Within HSE06 on r²SCAN geometries, the nearest metal to an H on metal at interstitial H (charge -1) in amorphous In-Ga-Zn oxide (In:Ga:Zn = 3:1:2) (remark: such values missed their lab check, which had only other elements; a learned potential made the glass; some sites include a lasting rearrangement of the glass; most sites probably have a lower form) is found to have a mean magnitude of the ¹¹⁵In quadrupolar coupling constant C_Q over 10 sites where that atom is In of 344 MHz, a smallest ¹¹⁵In NMR quadrupolar coupling magnitude C_Q among 10 sites where the atom in question is indium of 185 MHz, a ¹¹⁵In C_Q magnitude (max. of 10 In sites) of 606 MHz, a SD (1σ) of abs(C_Q) for ¹¹⁵In over 10 In sites of 137 MHz, an average absolute quadrupolar coupling constant C_Q of In-115, 4 sites bonded to 4 O and 1 H of 340 MHz and an average absolute quadrupolar coupling constant C_Q of In-115, 6 sites bonded to 5 O and 1 H of 347 MHz.